{"compound": "single N-for-O substitution in an amorphous oxide with cation composition In:Ga:Zn = 1:4:1", "system": "O site originally coordinated by two Ga at 1.81 and 1.91 Å and one In at 2.12 Å", "method": "hybrid DFT (HSE06)", "remark": "a learned potential made the glass; not checked against measurements, and a related check on crystals missed; a single hole may be bound too weakly; one site in one model", "effective Hubbard correlation energy U of the defect [eV]": -0.25}
{"compound": "the gas-phase dissociative electron attachment e⁻ + YCl2(NCO) → YCl2 + NCO⁻", "method": "r²SCAN-D4//ωB97X-D3(BJ)", "remark": "not checked against measurements", "thermochemical threshold at 0 K [eV]": 1.87}
{"compound": "antipolar orthorhombic (Pbca) ZrO2 doped with 6.25 cat.% Bi, charge-compensated by oxygen vacancies on 1.56% of the O sites", "system": "fully relaxed, single Zr30Bi2O63 SQS", "method": "r²SCAN+rVV10", "Q_Bader(Bi), mean [e]": 1.99, "Q_Bader(Zr), mean [e]": 2.69, "Q_Bader(O), mean [e]": -1.34}
{"compound": "Al at the Ir(111)/TiN(111) coincidence interface with Ti-terminated TiN", "system": "interfacial solute density of one atom per 1.02 nm², 16:13 surface cells in coincidence at 13.9°, TiN side strained by 0.8% and 0.8%", "method": "DFT (PBEsol)", "remark": "not checked against measurements; an idealized interface, with no sites tried inside the TiN", "solute segregation energy to the lowest-energy site from a substitutional site in bulk Ir (negative if bound) [eV]": -0.05}
{"compound": "[VO(C6H5O2)(OH)(H2O)2]⁺ dissolved in water", "system": "distorted octahedral, singlet, ligand bound by 1 phenolic O and 1 phenolic OH, protonated at coordinated phenolic O; ligand, in any protonation state: catecholate", "method": "ωB97M-V/SMD//B3LYP-D4 with no outer waters", "Wiberg bond order from V to the ligand's phenolic O": 0.88, "Wiberg bond order from V to the ligand's phenolic OH": 0.13, "V–oxo Wiberg bond index": 2.15, "Wiberg index for the vanadium–hydroxide bond": 0.98, "WBI_min(V–OH2)": 0.29, "largest V–O(water) Wiberg bond index": 0.33}
{"compound": "O-adsorbed Cu(110) (θ = 22.3 O/nm², initially adsorbate-free surface)", "system": "cell area 0.72 nm²", "method": "r²SCAN+rVV10", "remark": "a rebuilt layer, which a real surface needn't reach; r2SCAN+rVV10's magnetism here may be an artefact; this method missed its lab check on level shifts", "surface work function [eV]": 5.38, "Δφ vs. the unmodified surface [eV]": 0.84}
{"compound": "hydrogen interstitial in melt-quenched amorphous InGaZnO4 (270 K/ps)", "system": "sample #4, 168 atoms", "method": "DD-PBE0 + transition-state theory with r²SCAN prefactors", "remark": "a learned potential made the glass; the activation energy is too high, to judge by measurements; the highest saddle's energy is only estimated", "log10 of the defect diffusion coefficient in cm²/s for charge state +1 at 100 °C": -20.9, "log10 of the defect diffusion coefficient in cm²/s for charge state +1 at 200 °C": -16.9, "log10 of the defect diffusion coefficient in cm²/s for charge state +1 at 300 °C": -14.2, "log10 of the defect diffusion coefficient in cm²/s for charge state +1 at 400 °C": -12.4}
{"compound": "I-atom loss on electron ionization of gaseous CoI(CO) (products: Co(CO)⁺ + I + 2 e⁻)", "method": "ωB97M-V//ωB97X-D3(BJ)", "remark": "not checked against measurements", "thermochemical threshold at 0 K [eV]": 10.08}
{"compound": "the reaction Co(CH2CHCH)* → Co* + CH2CHCH* on Al/Co-terminated CoAl(110)", "method": "rev-vdW-DF2", "remark": "the program warned about an electronic state", "Co-C bond length in the transition state (breaking bond) [angstrom]": 2.50, "transition-state imaginary-mode wavenumber with immobile slab atoms, sign dropped [cm^-1]": 61, "Bader charge on the adsorbate in the transition state (net) [e]": -1.27, "ZPE correction to Ea,fwd [eV]": 0.01}
{"compound": "reaction HBr + Ge(OH)3(OGe(OH)3) → GeBr(OH)3 + Ge(OH)4 in aqueous solution", "system": "1 mol dm⁻³ in pure water, undissociated forms, no explicit solvent", "method": "LC-ωPBE-D3(BJ)/SMD//B3LYP-D4", "remark": "checked against only a few measurements", "ΔG_rxn at 25 °C [kJ mol⁻¹]": -35.6}
{"compound": "gallium nitride (GaN)", "system": "O incorporated on the N sublattice, charge +1, C3v symmetry, local vibrational mode: the highest of 2, 2-fold degenerate, in a phonon gap", "method": "DFT (r2SCAN)", "remark": "its lab check passed, but had no case like this", "harmonic vibrational frequency [cm^-1]": 434, "harmonic vibrational frequency with ¹⁸O substituted for ¹⁶O at the defect O atom [cm^-1]": 412}
{"compound": "perovskite polymorph of CaHfO3", "system": "(001)-oriented film under +1% biaxial strain, space group P21/m", "method": "DFT (PBEsol)", "remark": "not checked against measurements", "strain energy E_strain relative to the zero-stress cell [meV per formula unit]": 13.8, "average in-plane stress (tensile positive) [GPa]": 3.4}
{"compound": "α-quartz silica", "space_group": "#154", "system": "F incorporated on the O sublattice paired with an O-site vacancy, charge 0, spin 1/2, about C1 symmetry, nucleus: F with 1 Si at 1.59 Å, part of the defect, 2.83 Å from the atom with the most spin", "method": "hybrid DFT (HSE06)", "remark": "in a test radical the isotropic part was over 25% off the all-electron value", "smallest-magnitude ¹⁹F HFC tensor principal component [MHz]": 23.7, "principal fluorine-19 hyperfine coupling of intermediate magnitude [MHz]": 25.2, "principal fluorine-19 hyperfine coupling of greatest magnitude [MHz]": 43.9, "core contribution to the ¹⁹F Fermi-contact hyperfine coupling [MHz]": -3.48}
{"compound": "MgCl2(10-14)", "system": "reaction Mg(HCOO)* + Cl* → Mg vacancy + MgCl(HCOO)(g) at a top Mg atom (originally bonded to 5 Cl), 1.56 nm² cell", "method": "rev-vdW-DF2//r²SCAN+rVV10", "remark": "not checked against measurements", "ΔE_des of the etch product [eV]": 2.97}
{"compound": "zinc oxide (ZnO)", "system": "Ni incorporated on the Zn sublattice paired with a Zn-site vacancy, in the lowest-lying minimum on its diffusion path", "method": "DFT (r2SCAN)", "remark": "a rival form or path lies close; the supercell may bias an open shell's anisotropy; not checked against measurements", "min eig(Pij), elastic dipole tensor, q = -2, EF − E_VBM = 0 (positive for expansion) [eV]": -1.4, "intermediate principal value of the elastic dipole tensor (positive = expansive) for charge state -2, Fermi level at the VBM [eV]": -0.7, "maximum eigenvalue of the elastic dipole tensor Pij for q = -2 and EF = E_VBM (positive = expansive) [eV]": 1.1}
{"compound": "monoclinic zirconia", "system": "F incorporated on the O sublattice paired with an O-site vacancy, charge 0, spin 1/2, on the O site with 4 Zr at a mean 2.21 Å and the O site with 3 Zr at a mean 2.09 Å, about C1 symmetry, nucleus: Zr with 7 O at 2.04 to 2.29 Å, 5.81 Å from the atom with the most spin", "method": "PBEsol on HSE06 geometries", "site spin magnetisation (Voronoi-cell integration) [electrons]": 0.013}
{"compound": "Σ27 (115)[1-10] symmetric tilt grain boundary in bcc Mo", "method": "RPBE", "remark": "the same calculation in r2SCAN missed its lab check", "interfacial energy of the grain boundary [J/m^2]": 2.041}
{"compound": "gas-phase electron-impact dissociative ionization FeH(CO)2 + e⁻ → H⁺ + Fe(CO)2 + 2e⁻", "method": "ωB97M-V//ωB97X-D3(BJ)", "remark": "not checked against measurements; the double hybrid and the other functionals disagree; a ground state's spin is unsure", "thermochemical threshold at 0 K [eV]": 15.94}
{"compound": "O-atom loss on electron ionization of gaseous MoOCl4 (products: MoCl4⁺ + O + 2 e⁻)", "method": "ωB97M-V//ωB97X-D3(BJ)", "remark": "not checked against measurements", "thermochemical threshold at 0 K [eV]": 13.31}
{"compound": "amorphous In-Ga oxide (In:Ga = 1:1)", "system": "In atom (neighbours O at 2.05, 2.14, 2.16, 2.19, 2.22 and 2.24 Å; nearest metal Ga at 2.91 Å; 3.42 Å from the defect) at an O vacancy (charge +2; the missing O was bonded to 1 In and 2 Ga; nearest metals Ga at 1.8 Å, In at 2.3 Å, Ga at 2.7 Å, Ga at 2.8 Å and In at 3.2 Å)", "method": "LAK on r²SCAN geometries", "remark": "such values missed their lab check, which had only other elements; a learned potential made the glass; includes a lasting rearrangement of the glass", "nuclear quadrupole interaction constant C_Q(¹¹⁵In) [MHz]": -211, "electric-field-gradient (EFG) asymmetry η": 0.61}
{"compound": "HfO2/GaAs(110)", "system": "As atom (bonded to 3 Ga at 2.42 to 2.49 Å and 2 Hf at 2.85 Å; 1.3 Å into the GaAs from the interface) in a stack", "method": "HSE06 ΔSCF", "remark": "atoms' shifts narrowly missed their lab check; one small model of the interface", "As 3d core-electron binding energy shift (ΔCEBE), with the GaAs interior average set to zero [eV]": -0.08}
{"compound": "adsorbate-free Ta(110) surface", "system": "ordered monolayer of the carboxylic acid C13H26O2 (R-COOH → RCOO* + ½ H2, R = dodecyl), surface density 4.35 molecules per nm², 1 in each cell", "method": "rev-vdW-DF2", "remark": "this kind of calculation missed its lab check; such changes were mostly too negative; a carboxylate has bent over, and binds through its carbon too", "Φ_coated − Φ_uncoated [eV]": -1.65}
{"compound": "hexagonal ruthenium (Ru)", "space_group": "#194", "system": "F–vacancy complex, F at a site neighboring 3 Ru", "method": "r²SCAN+rVV10 on rescaled r²SCAN geometries", "remark": "not checked against measurements", "binding energy Eb between the vacancy and the F interstitial (zero-point vibrations omitted, positive if binding is favourable) [eV]": 4.39, "trapping energy of interstitial fluorine at the vacancy (positive if trapping is favourable, including r2SCAN zero-point energy) [eV]": 4.44}
{"compound": "exit-channel complex of the gas-phase AlF3 + BCl3 → AlClF2 + BCl2F ligand exchange", "system": "S = 0", "method": "r²SCAN-D4//ωB97X-D3(BJ)", "remark": "not checked against measurements", "ΔH_298 with respect to the isolated reactants [kJ mol⁻¹]": -118.1}
{"compound": "the aqueous cleavage of the Si-N bond of Si(NHSiH3)3-NH2 (a cluster model of silicon nitride) by water (helped by F⁻)", "system": "3 further explicit waters, etchant at 1 mol/L, associative path", "method": "PBE0-D3(BJ)/SMD//B3LYP-D4", "remark": "this method missed its lab check; in ωB97M-V/SMD it lies below a neighboring minimum, so is no barrier from that side", "Gibbs energy at 25 °C of the second transition state, where the silicon–nitrogen bond breaks, referenced to infinitely separated reactants [kJ mol⁻¹]": 15.1}
{"compound": "otherwise H-covered Si0.25Ge0.75(001)-2×1", "system": "reaction Ge2H6(g) → GeH3* + GeH3* (dissociative adsorption) at the two atoms of one dimer (bare Si and bare Si), 2.51 nm² cell", "method": "transition-state theory on r²SCAN+rVV10", "remark": "this method missed its lab check on barriers; a lower path may exist; one random arrangement of the alloy", "log₁₀ of the rate of crossing the barrier from the gas, per free site, in s⁻¹, at p = 1 Torr and T = 300 °C": 0.2, "log₁₀ of the rate of crossing the barrier from the gas, per free site, in s⁻¹, at p = 1 Torr and T = 400 °C": 0.4, "log₁₀ of the rate of crossing the barrier from the gas, per free site, in s⁻¹, at p = 1 Torr and T = 500 °C": 0.5, "log10[k(300 °C)/s⁻¹], starting from the adsorbed state": 7.0, "log10[k(400 °C)/s⁻¹], starting from the adsorbed state": 7.8, "log10[k(500 °C)/s⁻¹], starting from the adsorbed state": 8.4}
{"compound": "one Rh atom adsorbed on 4% biaxially tensile-strained free-standing pristine monolayer 1H-MoS2", "system": "adsorbed state, 81-atom supercell of the sheet", "method": "r²SCAN+rVV10", "energy of the highest occupied state referenced to the atom-side vacuum level [eV]": -5.56, "bottom empty electronic level, measured from the vacuum level on the side where the atom sits [eV]": -5.22}
{"compound": "the reaction CH3O* → CH3* + O* on Si-terminated IrSi(011) (axes b < a < c)", "method": "rev-vdW-DF2", "remark": "this method missed its lab check", "forward activation barrier from the adsorbed reactant [eV]": 2.22}
{"compound": "monoclinic (P21/c) ZrO2 with Mg on 3.12% of the cation sites and compensating vacancies on 1.56% of the O sites", "system": "clamped to the polar phase's (001) plane at -3% biaxial strain, in its own lowest orientation, one quasi-random Zr31MgO63 cell", "method": "DFT (LDA)", "remark": "not checked against measurements", "relative energy (polar Pca2_1 film = 0) [meV per formula unit]": -22.7}
{"compound": "NiAl(110) + 8.7 Cl/nm² (adsorbed on the bare surface)", "system": "reaction HCl(g) → Cl(surface) + 1/2 H2(g), cell area 0.92 nm²", "method": "RPBE//r²SCAN+rVV10", "remark": "r2SCAN+rVV10 missed its lab check", "mean energy change of the reaction on going from zero to this coverage [eV]": -0.61}
{"compound": "thermal ALD of CoSi on Co/Si-terminated CoSi(100) using CoCl2 and then SiH4", "system": "doses: 10 Pa for 2 s then 100 Pa for 10 s, with 5 s purges", "method": "a mean-field microkinetic model on optB88-vdW//rev-vdW-DF2 (worse than guessing on published processes)", "remark": "this model missed its lab check; growth from the precursor alone may be false; some by-products' volatility is assumed; self-limited growth, off the film's composition; the amount may depend on the film's assumed reach", "net Co atom uptake per ALD cycle at 300 °C [atoms/nm²]": 22, "net Si atom uptake per ALD cycle at 300 °C [atoms/nm²]": 44}
{"compound": "single interstitial Ru atom in a-Ta2N", "system": "geometry-optimized from the largest cavities, site average", "method": "RPBE on r²SCAN geometries", "remark": "the same calculation in r2SCAN missed its lab check; a learned potential made the glass; other atoms move most in some hops; the glass settled further at some sites; single hops understate the barrier to diffusion", "migration barrier of the lowest-energy single hop, relative to its starting site [eV]": 1.44, "transition-state solution energy for the easiest hop, relative to bulk ruthenium [eV]": 1.60}